Relaxed structures from a DFT study of an extra H atom in amorphous W36Si14N50

They can include metastable forms, forms that only their symmetry keeps from distorting, and reference structures, such as a clean host or a free molecule. Many lattices were held, and may come from another functional. Learned potentials proposed many of the starting structures, and made any amorphous part.

A cell of the glass with one added H atom (1 H, 56 N, 16 Si and 40 W atoms), relaxed in r2SCAN:
113
Lattice="11.1894 -0.1952 -0.0939 -0.1987 10.7981 0.0193 -0.0931 0.0174 11.0922" pbc="T T T"
N 5.099 2.027 0.042
W 8.976 2.698 0.064
N 2.618 7.914 0.067
Si 2.653 9.611 0.446
W 8.89 7.463 0.643
W 10.571 5.1 0.657
N 6.376 4.627 0.841
N 4.287 10.038 0.904
N 3.221 5.068 1.031
W 1.596 3.842 1.056
Si 5.987 3.003 1.237
N 9.717 9.175 1.233
N 10.745 3.091 1.281
Si 4.381 6.333 1.396
N 1.385 9.939 1.538
Si 8.771 10.607 1.46
N 7.495 2.191 1.595
H 1.408 0.144 1.66
N 10.528 6.74 1.842
W 1.891 6.596 1.905
N 7.464 6.945 1.983
N 7.248 10.042 2.178
W 0.007 8.728 2.313
W 5.34 10.178 2.483
W 9.185 2.911 2.601
N 9.469 0.777 2.801
N 5.297 3.545 2.79
N 1.918 3.089 2.946
W 6.425 5.447 2.865
W 3.496 4.475 3.06
W 9.057 6.065 3.065
W 0.255 4.405 3.245
N 5.337 0.978 3.308
N 8.071 4.3 3.361
W 7.468 0.981 3.539
N 2.04 7.639 3.712
W 7.126 8.371 3.829
N 4.97 8.962 3.903
W 4.022 6.848 3.99
N -0.05 9.377 4.16
N 5.992 6.726 4.323
N 10.736 5.711 4.407
W 5.418 2.594 4.605
N 10.147 3.054 4.553
W 9.313 10.31 4.607
Si 1.445 8.815 4.837
N 7.266 10.101 4.852
W 2.181 3.309 4.951
W 1.627 5.904 4.96
W 9.889 7.524 4.976
Si 10.673 1.504 5.233
N 6.484 4.237 5.247
N 2.678 9.943 5.192
N 1.171 1.524 5.337
W 8.127 3.164 5.269
N 3.734 1.826 5.37
W 7.46 6.105 5.517
Si 4.319 9.385 5.473
Si 3.842 4.977 5.733
Si 2.575 0.662 5.822
N 4.139 7.793 6.103
W 7.012 0.831 6.194
W 10.08 4.794 6.157
N 1.009 7.794 6.161
N 0.855 4.267 6.309
N 9.773 9.29 6.285
W 7.841 8.688 6.388
N 5.11 10.372 6.605
N 8.511 1.941 6.944
Si 5.457 7.013 7.021
W 3.788 2.784 7.206
W 5.832 4.372 7.209
W 9.751 0.322 7.309
N 5.835 2.178 7.277
N 8.042 5.007 7.302
W 0.926 2.372 7.382
N 2.464 0.869 7.546
N 10.741 6.169 7.564
W 2.566 7.49 7.609
W 10.664 8.151 7.65
N 6.256 8.354 8.004
N 8.747 7.725 8.084
Si 5.1 9.747 8.229
W 3.622 5.316 8.325
W 0.677 4.884 8.361
W 9.511 2.903 8.47
N 2.383 3.657 8.516
W 9.198 5.691 8.746
N 3.812 8.691 8.739
W 1.075 10.473 8.792
N 1.125 8.4 8.87
N 10.252 10.029 9.029
W 5.853 2.494 9.229
Si 7.466 7.918 9.198
N 5.613 0.198 9.336
N 5.442 4.564 9.346
N 7.649 2.536 9.421
W 2.423 1.876 9.525
Si 8.57 10.368 9.634
W 10.895 1.225 9.823
Si 3.765 7.427 9.939
N 7.571 6.432 10.068
N 2.887 -0.025 10.207
N 9.244 4.297 10.156
W 0.945 6.884 10.323
N 0.78 4.89 10.413
N 10.22 6.872 10.376
N 7.86 9.007 10.406
Si 6.133 5.592 10.556
Si 4.602 0.407 10.67
N 9.113 0.644 10.995
N 1.22 2.289 10.96
N 5.026 6.899 11.001

A cell of the glass with one added H atom (1 H, 56 N, 16 Si and 40 W atoms), relaxed in r2SCAN:
113
Lattice="10.8911 -0.09 -0.0372 -0.0895 11.0864 0.0678 -0.0329 0.0696 11.2169" pbc="T T T"
Si 3.864 3.728 0.206
W 0.956 4.415 0.393
N 1.308 1.037 0.501
W 8.257 6.259 0.526
Si 5.662 0.234 0.613
N 10.608 5.776 0.911
W 5.897 8.061 0.853
N 3.994 0.132 1.018
N 4.478 6.495 1.009
W -0.008 2.252 1.066
N 8.793 2.759 1.214
N 6.459 9.937 1.198
N 2.554 4.278 1.328
W 0.263 7.94 1.346
N 5.128 3.814 1.396
N 6.313 1.45 1.583
Si 9.499 4.442 1.615
W 8.447 9.604 1.655
W 6.098 5.571 1.796
N 9.169 7.68 1.818
N 1.925 7.551 1.932
N 0.013 9.958 2.022
Si 7.84 1.732 2.276
N 8.646 0.286 2.621
W 3.739 7.494 2.733
N 5.865 7.359 2.796
W 3.806 0.178 2.943
N 3.381 2.181 2.903
W 5.258 2.634 2.863
N 0.387 1.751 2.962
W 1.717 3.12 3.183
W 7.808 7.134 3.224
N 3.753 9.248 3.303
Si 0.357 11.069 3.341
N 7.306 2.659 3.605
Si 10.217 5.049 3.658
N 7.88 8.969 3.787
N 1.088 4.961 3.919
N 1.995 10.927 3.86
N 6.87 5.355 3.974
N 3.81 6.215 4.202
N 9.617 6.563 4.224
Si 5.692 0.122 4.594
N 4.883 3.709 4.578
N 10.17 10.462 4.568
W 8.088 10.679 4.607
Si 7.768 3.862 4.726
Si 5.242 5.366 4.75
N 0.845 8.245 4.767
W 9.681 8.44 4.839
N 9.49 4.161 4.969
W 1.969 6.502 4.997
W 2.511 9.366 5.078
N 2.365 2.646 5.237
H 0 2.08 5.657
Si 4.095 2.747 5.734
W 0.604 3.835 5.758
N 5.319 1.36 5.898
N 6.3 9.852 5.943
N 4.113 8.713 5.982
N 8.087 0.714 6.281
W 10.03 5.937 6.302
N 7.221 3.538 6.363
N 5.463 5.969 6.365
N 1.119 10.417 6.472
W 9.946 10.743 6.561
N 2.851 6.014 6.706
W 1.437 1.564 6.81
Si 6.822 1.873 6.791
W 5.768 8.027 6.842
W 0.588 8.402 6.85
W 4.454 10.634 6.943
Si 8.293 7.692 6.999
N 4.169 3.442 7.298
W 7.088 5.287 7.363
W 7.563 10.041 7.517
N 3.191 0.93 7.607
N 10.364 4.419 7.626
W 3.156 7.986 7.657
N 10.588 1.057 7.868
W 4.197 5.334 7.958
W 1.356 5.602 7.992
N 10.764 6.978 8.148
W 2.141 10.241 8.215
W 0.228 2.989 8.545
W 2.814 3.024 8.652
W 9.153 5.81 8.835
N 8.135 0.315 9.065
Si 6.691 1.342 9.099
N 2.664 6.769 9.242
W 9.986 8.743 9.159
W 5.111 9.364 9.177
Si 9.872 0.434 9.349
W 7.064 7.577 9.383
N 1.368 4.287 9.746
W 6.558 4.827 9.726
N 6.974 2.746 10.031
N 4.491 4.702 10.032
N 5.775 0.178 10.086
N 8.949 7.326 10.101
N 9.926 2.08 10.176
W 4.508 6.781 10.187
W 2.38 8.632 10.25
N 2.214 10.689 10.163
N 8.602 4.663 10.405
N 3.465 2.357 10.506
W 7.433 9.967 10.516
N 0.478 8.249 10.647
Si 8.515 2.959 10.682
N 4.213 8.79 10.963
Si 2.849 0.9 11.116
N 9.316 9.913 11.116
W 0.414 10.347 11.229

A cell of the glass after its guest was taken out (56 N, 16 Si and 40 W atoms), relaxed in r2SCAN:
112
Lattice="10.8911 -0.09 -0.0372 -0.0895 11.0864 0.0678 -0.0329 0.0696 11.2169" pbc="T T T"
Si 3.864 3.723 0.191
W 0.95 4.409 0.379
N 1.309 1.025 0.514
W 8.26 6.259 0.527
Si 5.663 0.236 0.617
N 10.605 5.771 0.903
W 5.903 8.064 0.857
N 3.997 0.135 1.019
N 4.476 6.501 1.011
W -0.009 2.247 1.067
N 8.792 2.756 1.213
N 6.465 9.94 1.201
N 2.552 4.273 1.307
W 0.268 7.935 1.35
N 5.121 3.812 1.395
N 6.315 1.452 1.588
Si 9.498 4.439 1.613
W 8.45 9.603 1.658
W 6.098 5.568 1.793
N 9.173 7.676 1.823
N 1.925 7.538 1.941
N 0.021 9.955 2.029
Si 7.842 1.734 2.28
N 8.648 0.285 2.618
W 3.74 7.49 2.737
N 5.865 7.354 2.799
W 3.806 0.18 2.947
N 3.376 2.183 2.893
W 5.258 2.635 2.865
N 0.377 1.758 2.977
W 1.718 3.119 3.15
W 7.807 7.126 3.228
N 3.752 9.245 3.297
Si 0.36 11.077 3.346
N 7.313 2.659 3.611
Si 10.222 5.033 3.662
N 7.881 8.963 3.787
N 1.087 4.952 3.892
N 1.999 10.932 3.873
N 6.874 5.35 3.978
N 3.805 6.204 4.202
N 9.601 6.544 4.234
Si 5.692 0.127 4.593
N 4.878 3.703 4.582
N 10.172 10.461 4.562
W 8.087 10.676 4.601
Si 7.791 3.856 4.736
Si 5.243 5.359 4.751
N 0.855 8.234 4.765
W 9.692 8.438 4.827
N 9.526 4.131 4.982
W 1.965 6.467 5.005
W 2.51 9.369 5.081
N 2.342 2.651 5.247
Si 4.083 2.744 5.737
W 0.672 3.879 5.796
N 5.316 1.363 5.901
N 6.299 9.851 5.943
N 4.112 8.715 5.984
N 8.082 0.713 6.276
W 9.998 5.957 6.285
N 7.229 3.539 6.366
N 5.46 5.97 6.367
N 1.114 10.422 6.478
W 9.939 10.757 6.543
N 2.852 6.008 6.708
Si 6.821 1.875 6.791
W 5.768 8.027 6.84
W 0.586 8.411 6.847
W 1.424 1.573 6.851
W 4.46 10.633 6.943
Si 8.289 7.7 6.999
N 4.153 3.454 7.297
W 7.089 5.29 7.366
W 7.558 10.044 7.517
N 3.216 0.92 7.623
N 10.373 4.445 7.595
W 3.151 7.986 7.654
N 10.572 1.069 7.851
W 4.202 5.341 7.966
W 1.354 5.638 7.989
N 10.746 6.995 8.144
W 2.144 10.252 8.218
W 0.186 3.011 8.528
W 2.786 3.003 8.627
W 9.151 5.814 8.837
N 8.129 0.317 9.063
Si 6.685 1.343 9.098
N 2.688 6.748 9.24
W 9.988 8.753 9.168
W 5.118 9.367 9.18
Si 9.866 0.434 9.333
W 7.064 7.58 9.387
N 1.353 4.281 9.726
W 6.561 4.827 9.73
N 6.973 2.748 10.028
N 4.501 4.702 10.031
N 5.776 0.181 10.092
N 8.949 7.33 10.102
N 9.92 2.071 10.173
W 4.519 6.785 10.196
W 2.384 8.628 10.248
N 2.215 10.685 10.166
N 8.606 4.659 10.405
N 3.452 2.354 10.49
W 7.436 9.973 10.519
N 0.485 8.242 10.647
Si 8.514 2.954 10.682
N 4.217 8.795 10.964
Si 2.85 0.898 11.118
N 9.321 9.918 11.119
W 0.419 10.338 11.237

A cell of the glass after its guest was taken out (56 N, 16 Si and 40 W atoms), relaxed in r2SCAN:
112
Lattice="10.8911 -0.09 -0.0372 -0.0895 11.0864 0.0678 -0.0329 0.0696 11.2169" pbc="T T T"
Si 3.872 3.724 0.168
W 0.923 4.412 0.379
N 1.305 0.977 0.539
W 8.29 6.231 0.517
Si 5.657 0.231 0.619
W 5.933 8.073 0.847
N 10.577 5.756 0.899
N 4 0.11 1.027
N 4.497 6.505 0.994
W -0.006 2.221 1.065
N 8.793 2.737 1.215
N 6.486 9.95 1.192
N 2.547 4.289 1.285
N 5.116 3.829 1.379
W 0.278 7.923 1.385
N 6.288 1.455 1.592
Si 9.503 4.415 1.653
W 8.468 9.605 1.654
W 6.105 5.577 1.787
N 9.179 7.67 1.806
N -0.015 9.939 2.046
N 1.897 7.477 2.08
Si 7.818 1.73 2.284
N 8.641 0.29 2.632
W 3.776 7.526 2.713
N 3.335 2.201 2.792
N 5.883 7.377 2.777
W 5.233 2.66 2.857
W 3.795 0.203 2.956
N 0.355 1.78 2.993
W 1.72 3.154 2.98
W 7.825 7.116 3.222
N 3.771 9.27 3.291
Si 0.333 11.094 3.339
N 7.25 2.664 3.598
Si 10.23 4.916 3.738
N 7.902 8.949 3.792
N 1.98 10.943 3.825
N 1.107 4.833 3.997
N 6.803 5.367 3.96
N 3.798 6.289 4.198
N 9.634 6.516 4.188
Si 5.681 0.156 4.584
N 4.809 3.726 4.572
N 10.156 10.471 4.57
W 8.082 10.665 4.616
Si 7.7 3.878 4.717
Si 5.186 5.388 4.751
N 0.852 8.324 4.763
W 9.706 8.41 4.827
W 1.92 6.604 4.933
N 9.376 4.139 4.987
W 2.54 9.417 5.079
N 2.34 2.584 5.303
Si 4.087 2.752 5.765
N 5.302 1.367 5.913
N 6.295 9.86 5.938
N 4.13 8.706 5.964
W 1.127 4.22 6.117
W 9.927 5.888 6.227
N 8.066 0.727 6.268
N 7.138 3.559 6.356
N 5.408 5.98 6.379
N 1.114 10.434 6.506
N 2.618 5.534 6.552
W 9.926 10.734 6.554
W 1.501 1.552 6.837
Si 6.8 1.892 6.795
W 5.78 8.039 6.846
W 0.641 8.401 6.846
W 4.448 10.64 6.931
Si 8.326 7.73 7.013
N 4.177 3.441 7.337
W 7.078 5.319 7.342
W 7.547 10.059 7.51
N 10.449 4.448 7.584
W 3.143 8.012 7.59
N 3.183 0.949 7.693
N 10.548 1.114 7.774
W 4.142 5.369 7.954
W 1.339 5.7 8.154
N 10.758 7.034 8.157
W 2.175 10.216 8.25
W 0.189 2.977 8.538
W 2.786 3.012 8.651
W 9.168 5.822 8.828
N 8.11 0.332 9.042
Si 6.673 1.358 9.099
W 5.129 9.386 9.15
N 2.814 6.732 9.179
W 9.988 8.774 9.176
Si 9.85 0.401 9.267
W 7.089 7.585 9.403
W 6.584 4.83 9.707
N 1.378 4.284 9.753
N 6.977 2.751 10.034
N 4.511 4.69 10.001
N 5.78 0.187 10.093
N 8.965 7.327 10.106
N 9.925 2.025 10.165
W 4.58 6.77 10.197
W 2.398 8.607 10.23
N 2.229 10.662 10.193
N 8.631 4.64 10.375
N 3.438 2.342 10.518
W 7.447 9.992 10.515
Si 8.524 2.937 10.681
N 0.519 8.2 10.664
N 4.244 8.781 10.923
Si 2.852 0.881 11.143
N 9.336 9.93 11.108
W 0.441 10.291 11.261

A cell of the glass with one added H atom (1 H, 56 N, 16 Si and 40 W atoms), relaxed in r2SCAN:
113
Lattice="11.0828 0.0322 0.0077 0.0315 11.0505 0.2128 0.0073 0.2096 10.8461" pbc="T T T"
N 4.519 8.015 0.16
Si 1.688 0.324 0.409
N 4.223 3.986 0.374
Si 1.699 5.991 0.419
N 9.259 6.48 0.386
Si 4.677 0.417 0.567
W 4.08 6.095 0.822
N 3.239 10.57 0.822
N 9.928 1.865 0.873
W 8.481 3.375 0.921
Si 7.631 6.528 0.899
Si 7.31 9.543 0.876
N 7.137 1.783 0.982
N 1.892 1.98 1.011
N 5.736 10.185 1.251
N 8.697 10.396 1.409
W 5.896 3.425 1.483
N 10.151 4.417 1.458
N 10.483 8.27 1.619
N 0.496 10.719 1.71
N 4.663 1.629 1.833
W 0.5 3.092 1.808
N 7.449 8.056 1.824
N 7.473 5.048 1.879
N 2.845 7.459 1.945
W 4.203 9.021 1.936
W 3.097 3.242 1.957
W 10.607 6.264 2.213
W 8.234 1.058 2.485
W 1.204 8.691 2.536
Si 4.79 5.043 2.952
W 9.295 8.986 2.956
Si 0.155 0.288 3.109
Si 5.564 0.992 3.24
Si 8.302 5.72 3.302
W 2.332 6.001 3.344
N 0.301 1.976 3.39
N 6.594 2.388 3.405
N 6.922 10.846 3.507
N 9.674 10.823 3.726
N 3.098 2.633 3.81
N 4.692 8.588 3.776
N 0.528 5.307 3.893
W 6.929 8.746 3.922
N 1.306 10.251 4.054
N 7.179 6.672 4.307
N 1.911 7.918 4.33
N 4.486 0.211 4.379
W 1.329 3.351 4.379
N 8.501 4.469 4.479
W 4.989 6.752 4.535
W 8.166 2.559 4.732
W 3.038 9.533 4.712
N 3.25 5.625 5.125
W 0.055 8.835 5.158
W 10.238 5.226 5.348
W 3.507 1.747 5.438
W 8.312 10.592 5.366
W 8.818 7.685 5.535
N 9.381 1.392 5.717
N 6.893 0.987 5.813
N 10.669 7.105 5.872
W 7.117 5.23 5.995
N 6.442 9.493 5.956
Si 5.552 10.973 6.03
W 6.003 2.956 6.202
Si 1.266 1.748 6.348
N 0.768 4.329 6.317
N 5.732 6.654 6.436
N 3.516 9.056 6.463
N 4.051 3.264 6.592
W 4.168 5.275 6.739
W 10.228 2.892 6.842
W 10.627 11.069 6.923
N 4.418 0.482 7.008
N 0.837 9.599 6.973
Si 6.409 8.155 7.078
W 2.508 10.822 7.305
N 8.662 10.6 7.514
W 8.078 1.514 7.576
N 8.085 8.006 7.609
W 9.19 6.075 7.796
H 2.197 6.623 7.836
N 6.276 2.548 7.997
N 7.427 5.303 8.025
N 3.203 6.629 8.041
Si 3.667 8.296 7.988
W 1.142 4.027 8.234
W 4.128 1.993 8.396
N 5.331 8.387 8.375
N 10.128 4.283 8.465
Si 8.47 9.355 8.759
W 1.033 1.432 8.861
N 10.445 6.937 8.957
N 2.75 9.33 8.986
N 2.606 2.902 9.11
W 0.765 9.958 9.178
W 3.508 4.775 9.343
Si 6.215 5.231 9.342
N 8.508 0.972 9.579
W 9.742 2.617 9.597
N 9.902 9.487 9.719
N 5.067 1.317 9.916
W 6.94 2.159 9.853
Si 5.895 8.211 9.945
N 1.368 5.045 9.982
N 7.234 9.304 10.033
W 10.456 5.301 10.305
N 6.448 6.637 10.446
N 6.856 4.053 10.482
W 10.932 7.931 10.656
W 2.495 8.706 10.894
W 10.198 11.26 10.881
